Relaxed structures from a DFT study of these cases:
- bis(tert-butylimido)bis(dimethylamido)molybdenum adsorbed on a full inhibitor layer of butanethiol (bound by BuSH → C4H9S* + ½ H2; 6.1 per nm²) on bare W(110)
- the reaction [C4H9S]* + Mo(NtBu)2(NMe2)2 → NMe2* + [C4H9S]Mo(NtBu)2(NMe2) (Mo(NtBu)2(NMe2)2 = bis(tert-butylimido)bis(dimethylamido)molybdenum) at a full inhibitor layer of butanethiol (bound by BuSH → C4H9S* + ½ H2; 6.1 per nm²) on bare W(110)
- the reaction Mo(NtBu)2(NMe2)2 → Mo(NtBu)2(NMe2)* + NMe2* (Mo(NtBu)2(NMe2)2 = bis(tert-butylimido)bis(dimethylamido)molybdenum) at a full inhibitor layer of butanethiol (bound by BuSH → C4H9S* + ½ H2; 6.1 per nm²) on bare W(110)
- the reaction Mo(NtBu)2(NMe2)2 → Mo(NtBu)(NMe2)2* + NtBu* (Mo(NtBu)2(NMe2)2 = bis(tert-butylimido)bis(dimethylamido)molybdenum) at a full inhibitor layer of butanethiol (bound by BuSH → C4H9S* + ½ H2; 6.1 per nm²) on bare W(110)
- bis(tert-butylimido)bis(dimethylamido)molybdenum adsorbed on a full inhibitor layer of butanethiol (bound by BuSH → C4H9S* + ½ H2; 6.1 per nm²), less one molecule per cell, on bare W(110)
- the reaction Mo(NtBu)2(NMe2)2 → Mo(NtBu)2(NMe2)* + NMe2* (Mo(NtBu)2(NMe2)2 = bis(tert-butylimido)bis(dimethylamido)molybdenum) at a full inhibitor layer of butanethiol (bound by BuSH → C4H9S* + ½ H2; 6.1 per nm²), less one molecule per cell, on bare W(110)
- the reaction Mo(NtBu)2(NMe2)2 → Mo(NtBu)(NMe2)2* + NtBu* (Mo(NtBu)2(NMe2)2 = bis(tert-butylimido)bis(dimethylamido)molybdenum) at a full inhibitor layer of butanethiol (bound by BuSH → C4H9S* + ½ H2; 6.1 per nm²), less one molecule per cell, on bare W(110)
- the reaction [C4H9S]* + Mo(NtBu)2(NMe2)2 → NMe2* + [C4H9S]Mo(NtBu)2(NMe2) (Mo(NtBu)2(NMe2)2 = bis(tert-butylimido)bis(dimethylamido)molybdenum) at a full inhibitor layer of butanethiol (bound by BuSH → C4H9S* + ½ H2; 6.1 per nm²), less one molecule per cell, on bare W(110)

They can include metastable forms and reference structures, such as a clean host or a free molecule. Learned potentials proposed many of the starting structures, and made any amorphous part.

A slab (C44H102MoN4S8W84), relaxed in r2SCAN+rVV10 with the first 42 atoms held:
243
Lattice="12.9382 0 0 -5.9863 11.47 0 0 0 35" pbc="T T F"
W 3.862 0.273 6
W 11.586 0.819 6
W 6.373 1.365 6
W 1.159 1.912 6
W 8.883 2.458 6
W 3.669 3.004 6
W -1.545 3.55 6
W 6.179 4.096 6
W 0.965 4.643 6
W 8.69 5.189 6
W 3.476 5.735 6
W -1.738 6.281 6
W 5.986 6.827 6
W 0.772 7.374 6
W 8.497 7.92 6
W 3.283 8.466 6
W -1.931 9.012 6
W 5.793 9.558 6
W 0.579 10.104 6
W -4.635 10.651 6
W 3.09 11.197 6
W 0 0 8.235
W 7.724 0.546 8.235
W 2.51 1.092 8.235
W 10.235 1.639 8.235
W 5.021 2.185 8.235
W -0.193 2.731 8.235
W 7.531 3.277 8.235
W 2.317 3.823 8.235
W 10.042 4.37 8.235
W 4.828 4.916 8.235
W -0.386 5.462 8.235
W 7.338 6.008 8.235
W 2.124 6.554 8.235
W -3.09 7.101 8.235
W 4.635 7.647 8.235
W -0.579 8.193 8.235
W 7.145 8.739 8.235
W 1.931 9.285 8.235
W -3.283 9.832 8.235
W 4.441 10.378 8.235
W -0.772 10.924 8.235
W 3.856 0.275 10.452
W 11.585 0.816 10.487
W 6.378 1.355 10.456
W 1.163 1.914 10.496
W 8.884 2.463 10.467
W 3.682 3.001 10.452
W -1.546 3.555 10.496
W 6.171 4.101 10.458
W 0.958 4.631 10.485
W 8.694 5.184 10.453
W 3.465 5.728 10.497
W -1.747 6.292 10.452
W 5.982 6.825 10.465
W 0.771 7.361 10.497
W 8.485 7.92 10.456
W 3.279 8.458 10.453
W -1.924 9.007 10.459
W 5.799 9.567 10.486
W 0.579 10.099 10.464
W -4.63 10.654 10.468
W 3.095 11.206 10.487
W 7.708 0.55 12.617
W 2.512 1.086 12.622
W 5.018 2.169 12.638
W -0.224 2.681 12.618
W 7.51 3.27 12.64
W 10.033 4.367 12.622
W 4.827 4.927 12.648
W 7.338 5.993 12.646
W 2.165 6.62 12.62
W -3.103 7.091 12.637
W -0.568 8.198 12.647
W 7.157 8.73 12.615
W -3.282 9.812 12.643
W 4.415 10.333 12.627
W -0.787 10.918 12.642
W 4.632 7.624 12.687
W 1.914 9.271 12.685
W 10.208 1.626 12.78
W 2.345 3.798 12.764
W -0.422 5.474 12.763
W 6.954 11.44 12.779
S 0.625 4.081 14.424
S 11.168 0.126 14.533
S 9.058 3.105 14.531
S 4.14 3.441 14.525
S -1.567 6.902 14.518
S 6.378 7.262 14.489
S 0.776 10.642 14.482
S -4.126 11.121 14.54
H 6.626 1.239 15.704
H 8.28 8.147 15.67
H 4.571 8.924 15.722
H 3.094 9.816 15.725
H 3.757 0.473 15.784
H 5.952 4.445 15.765
H 8.933 5.158 15.79
H -1.515 8.964 15.768
C 7.146 0.304 15.932
H 8.222 0.495 15.914
H 2.378 1.581 15.923
H 10.547 4.431 15.918
C 7.214 8.157 15.918
H 6.867 9.192 15.892
C 2.682 0.533 15.98
C 9.475 4.226 15.975
C 4.884 4.357 15.988
H 4.443 5.357 15.977
C -1.115 7.97 15.993
H -0.024 8.029 16.006
C 0.902 4.554 16.2
H 1.985 4.651 16.298
H 0.448 5.542 16.3
C 4.022 9.683 16.289
C 4.803 10.977 16.282
H 10.251 0.333 16.756
H 5.783 10.888 16.76
H 0.767 2.569 17.019
H -0.752 3.441 17.007
H 3.481 7.09 16.998
H 1.983 7.998 16.996
H 5.061 2.609 17.222
H 8.001 3.324 17.244
C 0.323 3.557 17.182
H 7.341 6.468 17.235
H -2.781 7.33 17.183
C 6.901 7.473 17.232
H -0.385 11.031 17.223
C 0.707 11.135 17.228
H 9.583 2.577 17.344
C 9.075 3.548 17.27
C 4.612 3.609 17.278
H 5.819 7.327 17.325
C -1.688 7.379 17.265
H 1.105 10.116 17.293
H -3.419 10.285 17.256
C -3.714 11.342 17.281
H 3.533 3.446 17.391
H -1.352 6.342 17.376
H -4.809 11.347 17.362
C 2.908 7.836 17.556
C 3.697 9.137 17.677
H 4.62 8.967 18.242
H 8.491 8.41 18.345
H 3.125 9.875 18.251
H 3.96 0.571 18.429
H 8.224 0.599 18.409
H 6.705 1.461 18.421
H 6.221 4.499 18.4
H 8.927 5.361 18.426
C 7.408 8.267 18.433
H -1.629 9.208 18.4
H 6.974 9.274 18.406
C 2.867 0.546 18.514
C 7.137 0.454 18.455
H 2.549 1.594 18.539
C 5.14 4.348 18.505
C 9.402 4.377 18.507
H 10.48 4.57 18.537
H 4.701 5.353 18.535
H 2.649 7.412 18.529
C -1.293 8.171 18.508
C 0.57 4.01 18.619
H -0.199 8.218 18.569
H 1.65 4.136 18.774
H 0.131 5.005 18.761
H -1.073 2.926 19.53
H 0.461 2.055 19.554
C 0.007 3.045 19.652
H 5.267 2.608 19.804
H 7.882 3.541 19.816
C 4.841 3.616 19.808
C 8.966 3.69 19.794
H 7.507 6.602 19.827
H -2.949 7.525 19.756
C -1.858 7.571 19.789
C 7.07 7.602 19.76
H 1.223 10.237 19.821
H -3.152 10.294 19.839
H -0.306 11.116 19.848
C 0.779 11.236 19.76
C -3.522 11.322 19.809
H 9.43 2.703 19.883
H -1.492 6.551 19.937
H 5.988 7.492 19.869
H -4.611 11.277 19.907
H 3.763 3.513 19.962
H 11.408 0.198 20.125
H 9.64 0.2 20.298
H 4.551 10.15 20.417
H 7.113 0.325 20.631
H 1.058 7.543 20.561
H 3.541 8.123 20.609
H 7.434 8.186 20.609
H 2.859 0.374 20.685
H 0.191 3.399 20.669
H 5.252 4.148 20.67
H 9.243 4.27 20.678
H 1.467 5.819 20.664
H 3.941 6.396 20.707
H -1.57 8.156 20.665
C 4.579 11.214 20.656
C 1.261 6.719 21.248
C 3.703 7.288 21.293
H 0.368 6.547 21.851
H 4.557 7.528 21.93
H 11.649 1.898 21.994
C 2.456 7.057 22.146
H -1.143 10.487 22.061
H 9.885 1.948 22.163
H 6.875 11.102 22.164
C 4.725 11.414 22.168
H 5.91 1.148 22.428
C 10.793 1.44 22.494
H 5.921 9.632 22.455
H 2.942 4.989 22.593
C 5.989 10.701 22.664
N 3.58 10.869 22.847
N 2.14 8.244 22.895
H -0.545 9.046 22.914
C -0.69 10.122 22.996
C 2.705 5.909 23.132
N 0.572 10.785 23.246
C 6.411 0.753 23.326
H 7.384 1.236 23.415
Mo 2.3 9.877 23.527
H 10.897 1.588 23.57
H 1.819 5.736 23.746
H 6.104 10.836 23.74
H 3.541 6.153 23.791
H -1.412 10.314 23.803
H 5.801 1.045 24.193
N 2.722 9.693 25.439
H 9.805 0.003 25.569
H 1.768 7.838 25.643
C 2.298 8.57 26.25
C 3.489 10.653 26.204
H 3.163 8.075 26.716
H 4.375 10.179 26.65
H 2.894 11.073 27.028
H 1.631 8.894 27.061
